orthorhombic antipolar HfO2 (space group No. 61, Pbca) containing gadolinium on 12.5% of its cation sites and charge-balancing oxygen vacancies on 3.12% of its O sites, clamped to the polar phase's (001) plane at +2% biaxial strain, in its own lowest orientation, one quasi-random Hf28Gd4O62 cell / LDA (remark: not checked against measurements) / energy relative to the polar orthorhombic Pca2_1 film: -19.0 meV per formula unit
orthorhombic Hf0.5Zr0.5O2 capacitor with TiN(111) electrodes, N atom (bonded to 2 Ti at 2.10 to 2.16 Å and 3 Zr at 2.16 to 2.26 Å; 2.4 Å from the defect's centre; 1.3 Å outside the electrode's outer plane that the polarization points towards) at a Ti vacancy (in the electrode's outer plane that the polarization points towards) in a stack / LAK ΔSCF on r2SCAN geometries (remark: atoms' shifts narrowly missed their lab check; one small model of the interface; atoms move off their sites; the stack's own moments are left out) / N 1s core-level shift relative to the same atom in the defect-free structure: -0.61 eV
bare Ti(0001), ordered monolayer of the carboxylic acid C7H6O2 (R-COOH → RCOO* + ½ H2, R = phenyl), 3.37 molecules per nm², 1 per cell / BEEF-vdW on rev-vdW-DF2 geometries (remark: this kind of calculation missed its lab check; r2SCAN+rVV10's magnetism here may be an artefact; such changes were mostly too negative; a carboxylate has bent over, and binds through its carbon too; without spin, though the layer may be magnetic) / change in work function after coating (Δφ): -1.12 eV
beryllium at the Σ3 (111)[1-10] symmetric tilt grain boundary in fcc copper, one solute atom per 0.66 nm² / r2SCAN (remark: not checked against measurements) / surface segregation energy from a substitutional site in bulk Cu, solute at its most stable site on either fracture surface (negative if bound): 0.00 eV
FE HfO2(001) (Pca2_1) between Ni-terminated NiSi2(001) plates with no voltage across them, 8 cation planes thick, fluorite-type NiSi2 strained to fit the film, abrupt single-domain model, polarization counted from cubic fluorite / PBEsol in Quantum ESPRESSO on r2SCAN+rVV10 geometries (remark: the same calculation in HSE06 missed its lab check; the electrode is strained by up to 6.7%) / E_F − E_V at the interface that the polarisation points towards: 1.51 eV
hexagonal germanium(IV) oxide, Hf_{Ge}–V_{O} center, charge +1, spin 1/2, about C1 symmetry, nucleus: Ge with 4 O at 1.73 to 1.75 Å, 3.19 Å from the atom with the most spin / r2SCAN on HSE06 geometries (remark: this charge is never the stable one) / C_Q(⁷³Ge): 8.46 MHz / integrated spin magnetization in the atom's Voronoi volume: 0.014 electrons
reaction Ru(C2H5)(Cp)* → Ru(Cp)* + C2H5* on Ru(10-11) / r2SCAN+rVV10//rev-vdW-DF2 (remark: the same calculation in rev-vdW-DF2 missed its lab check; an adsorbate's ring lies on the surface, and has nearly left its metal; the barrier may be too low, as DFT didn't follow the whole path; the barrier may be far too high, as the path may not begin at the reactant's lowest pose) / activation barrier relative to the adsorbed reactant: 0.60 eV
reaction Rh(acac)(cod)* → Rh(cod)* + acac* on Rh(211) precovered with 5.6 CH3 per nm², 1.78 nm² cell, acac: acetylacetonate, cod: 1,5-cyclooctadiene / harmonic transition-state theory on optB88-vdW//rev-vdW-DF2 (remark: the same calculation in rev-vdW-DF2 missed its lab check on clean surfaces' barriers; the barrier may be too high, as the path starts above the reactants' lowest state; DFT didn't follow the whole path; may be too fast, as any rise to the separated fragments isn't counted) / log10(k_f/s⁻¹) at 200 °C: 11.1 / log10(k_f/s⁻¹) at 300 °C: 11.5 / log10(k_f/s⁻¹) at 400 °C: 11.9 / log10 of the reactive sticking coefficient at 300 °C, neglecting site blocking by the layer: 0.0
conversion of gaseous WO2Cl2 + 3 SiH4 into solid W and gaseous SiCl2 + 2 SiO + 6 H2 / optB88-vdW//rev-vdW-DF2 (remark: this method missed its lab check, putting depositions too far uphill) / ΔE_elec of reaction: 3.35 eV / Gibbs free energy of reaction at 200 °C and 1 bar partial pressure of each gas: 0.09 eV / Gibbs free energy of reaction at 300 °C and 1 bar partial pressure of each gas: -0.53 eV / Gibbs free energy of reaction at 400 °C and 1 bar partial pressure of each gas: -1.16 eV
wet-etch cleavage of the Si–Sb linkage in SiF3–SbH2 by OH⁻ in aqueous solution, a cluster model for antimony-doped silicon, 3 further explicit waters, etchant at 1 mol/L, associative path / DLPNO-CCSD(T)/CBS//B3LYP-D4 plus ωB97M-V/SMD solvation (remark: this method missed its lab check; in ωB97M-V/SMD it lies below a neighboring minimum, so is no barrier from that side) / free energy of the H-transfer transition state TS3 relative to the isolated reactants at 25 °C: -47.9 kJ mol⁻¹
isolated Pt adatom on the bare TaC(100) surface / rev-vdW-DF2 (remark: the same calculation in r2SCAN+rVV10 missed its lab check on metal adatoms) / adsorption energy relative to the free atom (negative = bound): -5.067 eV
AlSb (F-43m) with Be on 1.56% of the Al sites (2.7×10²⁰ cm⁻³), periodic array of neutral dopants, at the undoped r2SCAN+rVV10 lattice / r2SCAN (remark: the same calculation in HSE06 missed its lab check) / rigid-band optical mass change on switching on spin-orbit coupling (undoped host at the same hole concentration): 19 %
O at the Σ3 (111)[1-10] symmetric tilt grain boundary (coherent twin) in fcc Ir, substituting for Ir, 3.12 solute atoms per nm² / PBEsol + SOC + Landauer transport (remark: the same calculation in r2SCAN missed its lab check on pure metals' clean boundaries; may not be converged) / change in specific resistance relative to the clean grain boundary: 0.293 fΩ m² / ASR (area-specific resistance): 0.431 fΩ m² / mean electron reflectivity: 43.9 % / Landauer conductance per unit area: 1.019 ×10¹⁵ S/m²
aqueous cleavage of the Si-P bond of SiF3-PH2 (a cluster model of phosphorus-doped silicon) by F⁻, 3 further explicit waters, etchant at 1 mol/L, associative path / ωB97M-V/C-PCM//B3LYP-D4 (remark: this method missed its lab check; no saddle was found, so a constrained structure stands in for it; in ωB97M-V/SMD it lies below a neighboring minimum, so is no barrier from that side) / ΔG_TS1 relative to the sum of the isolated reactants (Si–F bond making, T = 25 °C): 42.5 kJ mol⁻¹
amorphous 4:1:1 indium-gallium-zinc oxide, In atom (with a share of the trapped electrons; neighbours O at 2.06, 2.21, 2.25 and 2.29 Å; nearest metal In at 2.87 Å; 1.88 Å from the defect) at an O vacancy (charge 0; the missing O was bonded to 3 In and 1 Zn; nearest metals In at 1.9 Å, In at 2.2 Å, Zn at 2.5 Å, In at 2.6 Å and Ga at 3.2 Å) / r2SCAN (remark: not checked against measurements; a learned potential made the glass; with the core hole its sign may differ) / ΔE_B(In 1s, initial state) with respect to the pristine-film In average: 0.04 eV / ΔE_B(In 1s, initial state) with respect to the same site in the defect-free cell: 0.49 eV
O vacancy near the interface of a-Al2O3 on ML MoS2, 3.8 Å into the amorphous Al2O3 from interface 2, at a site bonded to 3 Al / HISS (remark: one site in one model; one charge is only metastable; a nearby site is lower; a lower state of another sort isn't counted; not converged with the cell's size; a lower structure may be missing; the same calculation in HSE06 missed its lab check) / trap level E_t(+2/+1) measured from E_V of the MoS2 monolayer: 2.30 eV